Calculated properties

the Co + Re system (two neutral atoms in free space) (lowest electronic state found, head-on collision, by centre-of-mass energy) was studied in scalar-relativistic MP2 (remark: not checked against measurements; lacks spin-orbit coupling, which matters here; far from CCSD(T), as second order isn't enough), where its closest-approach distance at 10 eV equals 1.420 Å and its closest-approach distance at 30 eV equals 1.263 Å.

Within scalar-relativistic Hartree-Fock, the Zr + Hg system (two neutral atoms in free space) (lowest electronic state found, head-on collision, by centre-of-mass energy) (remark: not checked against measurements) is found to have a closest-approach distance at 1000 eV of 0.733 Å and a closest-approach distance at 3000 eV of 0.533 Å.

Within scalar-relativistic CCSD(T), the H + N system (two neutral atoms in free space) (lowest electronic state found, head-on collision, by centre-of-mass energy) (remark: not checked against measurements) is found to have a closest-approach distance at 1 eV of 0.711 Å, a closest-approach distance at 3 eV of 0.668 Å, a closest-approach distance at 10 eV of 0.575 Å, a closest-approach distance at 30 eV of 0.4499 Å, a closest-approach distance at 100 eV of 0.2934 Å and a closest-approach distance at 300 eV of 0.1627 Å.

Within scalar-relativistic r2SCAN, the Ne + Rh system (two neutral atoms in free space) (lowest electronic state found, head-on collision, by centre-of-mass energy) (remark: not checked against measurements) is found to have a closest-approach distance at 1000 eV of 0.4816 Å and a closest-approach distance at 3000 eV of 0.3154 Å.

Within scalar-relativistic PBE0, the V + Hg system (two neutral atoms in free space) (lowest electronic state found, head-on collision, by centre-of-mass energy) (remark: not checked against measurements) is found to have a closest-approach distance at 1 eV of 2.214 Å, a closest-approach distance at 3 eV of 1.997 Å, a closest-approach distance at 10 eV of 1.708 Å, a closest-approach distance at 30 eV of 1.427 Å, a closest-approach distance at 100 eV of 1.124 Å and a closest-approach distance at 300 eV of 0.877 Å.

the Mn + Bi system (two neutral atoms in free space) (lowest electronic state found, head-on collision, by centre-of-mass energy) was studied in scalar-relativistic ωB97M-V (remark: not checked against measurements), where its closest-approach distance at 1000 eV equals 0.662 Å and its closest-approach distance at 3000 eV equals 0.480 Å.

the O + Rb system (two neutral atoms in free space) (lowest electronic state found, head-on collision, by centre-of-mass energy) was studied in scalar-relativistic ωB97M-V (remark: not checked against measurements), where its closest-approach distance at 1 eV equals 1.572 Å, its closest-approach distance at 3 eV equals 1.471 Å, its closest-approach distance at 10 eV equals 1.277 Å, its closest-approach distance at 30 eV equals 1.071 Å, its closest-approach distance at 100 eV equals 0.847 Å and its closest-approach distance at 300 eV equals 0.640 Å.

Within scalar-relativistic LDA, an isolated pair of neutral V and Rh atoms (lowest electronic state found, head-on collision, by centre-of-mass energy) (remark: not checked against measurements) is found to have a closest-approach distance at 1 eV of 1.470 Å, a closest-approach distance at 3 eV of 1.434 Å, a closest-approach distance at 10 eV of 1.344 Å, a closest-approach distance at 30 eV of 1.205 Å, a closest-approach distance at 100 eV of 0.999 Å and a closest-approach distance at 300 eV of 0.797 Å.

Within scalar-relativistic Hartree-Fock, an isolated pair of neutral Kr and Zr atoms (lowest electronic state found, head-on collision, by centre-of-mass energy) (remark: not checked against measurements) is found to have a closest-approach distance at 1000 eV of 0.634 Å and a closest-approach distance at 3000 eV of 0.4548 Å.

the Na + Rb system (two neutral atoms in free space) (lowest electronic state found, head-on collision, by centre-of-mass energy) was studied in scalar-relativistic MP2 (remark: not checked against measurements), where its closest-approach distance at 1000 eV equals 0.4728 Å and its closest-approach distance at 3000 eV equals 0.3087 Å.

the Na + Xe system (two neutral atoms in free space) (lowest electronic state found, head-on collision, by centre-of-mass energy) was studied in scalar-relativistic MP2 (remark: not checked against measurements), where its closest-approach distance at 1 eV equals 2.444 Å, its closest-approach distance at 3 eV equals 2.095 Å, its closest-approach distance at 10 eV equals 1.722 Å, its closest-approach distance at 30 eV equals 1.367 Å, its closest-approach distance at 100 eV equals 1.019 Å and its closest-approach distance at 300 eV equals 0.773 Å.

the Ni + Rh system (two neutral atoms in free space) (lowest electronic state found, head-on collision, by centre-of-mass energy) was studied in scalar-relativistic Hartree-Fock (remark: not checked against measurements), where its closest-approach distance at 3000 eV equals 0.4324 Å.

an isolated pair of neutral Sc and Sb atoms (lowest electronic state found, head-on collision, by centre-of-mass energy) was studied in scalar-relativistic r2SCAN (remark: not checked against measurements), where its closest-approach distance at 1 eV equals 1.991 Å, its closest-approach distance at 3 eV equals 1.895 Å, its closest-approach distance at 10 eV equals 1.697 Å, its closest-approach distance at 30 eV equals 1.435 Å, its closest-approach distance at 100 eV equals 1.134 Å and its closest-approach distance at 300 eV equals 0.855 Å.

an isolated pair of neutral F and Ba atoms (lowest electronic state found, head-on collision, by centre-of-mass energy) was studied in scalar-relativistic LDA (remark: not checked against measurements), where its closest-approach distance at 1000 eV equals 0.4915 Å and its closest-approach distance at 3000 eV equals 0.3258 Å.

Within scalar-relativistic MP2, the S + Rb system (two neutral atoms in free space) (lowest electronic state found, head-on collision, by centre-of-mass energy) (remark: not checked against measurements) is found to have a closest-approach distance at 1000 eV of 0.528 Å and a closest-approach distance at 3000 eV of 0.3507 Å.

Within scalar-relativistic PBE0, the He + Si system (two neutral atoms in free space) (lowest electronic state found, head-on collision, by centre-of-mass energy) (remark: not checked against measurements) is found to have a closest-approach distance at 1 eV of 1.526 Å, a closest-approach distance at 3 eV of 1.239 Å, a closest-approach distance at 10 eV of 0.973 Å, a closest-approach distance at 30 eV of 0.753 Å, a closest-approach distance at 100 eV of 0.522 Å and a closest-approach distance at 300 eV of 0.3161 Å.

Within scalar-relativistic PBE0, the Ca + La system (two neutral atoms in free space) (lowest electronic state found, head-on collision, by centre-of-mass energy) (remark: not checked against measurements) is found to have a closest-approach distance at 1 eV of 2.347 Å, a closest-approach distance at 3 eV of 2.088 Å, a closest-approach distance at 10 eV of 1.781 Å, a closest-approach distance at 30 eV of 1.478 Å, a closest-approach distance at 100 eV of 1.145 Å and a closest-approach distance at 300 eV of 0.867 Å.

Within scalar-relativistic CCSD(T), the S + Kr system (two neutral atoms in free space) (lowest electronic state found, head-on collision, by centre-of-mass energy) (remark: not checked against measurements) is found to have a closest-approach distance at 1 eV of 2.455 Å, a closest-approach distance at 3 eV of 1.875 Å, a closest-approach distance at 10 eV of 1.581 Å, a closest-approach distance at 30 eV of 1.326 Å, a closest-approach distance at 100 eV of 1.041 Å and a closest-approach distance at 300 eV of 0.766 Å.

an isolated pair of neutral B and Hf atoms (lowest electronic state found, head-on collision, by centre-of-mass energy) was studied in scalar-relativistic MP2 (remark: not checked against measurements; lacks spin-orbit coupling, which matters here; less sure, as one determinant describes the pair poorly), where its closest-approach distance at 1 eV equals 1.517 Å and its closest-approach distance at 10 eV equals 1.262 Å.

Within scalar-relativistic MP2, the Br + Zr system (two neutral atoms in free space) (lowest electronic state found, head-on collision, by centre-of-mass energy) (remark: not checked against measurements) is found to have a closest-approach distance at 3000 eV of 0.4495 Å.

the Zn + Ga system (two neutral atoms in free space) (lowest electronic state found, head-on collision, by centre-of-mass energy) was studied in scalar-relativistic PBE0 (remark: not checked against measurements), where its closest-approach distance at 1000 eV equals 0.562 Å and its closest-approach distance at 3000 eV equals 0.3926 Å.

the C + Bi system (two neutral atoms in free space) (lowest electronic state found, head-on collision, by centre-of-mass energy) was studied in scalar-relativistic MP2 (remark: not checked against measurements), where its closest-approach distance at 300 eV equals 0.685 Å, its closest-approach distance at 1000 eV equals 0.469 Å and its closest-approach distance at 3000 eV equals 0.3094 Å.

Within scalar-relativistic r2SCAN, the Si + Tc system (two neutral atoms in free space) (lowest electronic state found, head-on collision, by centre-of-mass energy) (remark: not checked against measurements; r2SCAN's free Tc atom has a configuration that isn't the lowest in CCSD(T)) is found to have a closest-approach distance at 1 eV of 1.655 Å, a closest-approach distance at 3 eV of 1.593 Å, a closest-approach distance at 10 eV of 1.453 Å, a closest-approach distance at 30 eV of 1.252 Å and a closest-approach distance at 100 eV of 1.001 Å.

the K + Ir system (two neutral atoms in free space) (lowest electronic state found, head-on collision, by centre-of-mass energy) was studied in scalar-relativistic PBE0 (remark: not checked against measurements; lacks spin-orbit coupling, which matters here), where its closest-approach distance at 1 eV equals 1.900 Å, its closest-approach distance at 3 eV equals 1.750 Å, its closest-approach distance at 10 eV equals 1.540 Å, its closest-approach distance at 30 eV equals 1.327 Å and its closest-approach distance at 100 eV equals 1.071 Å.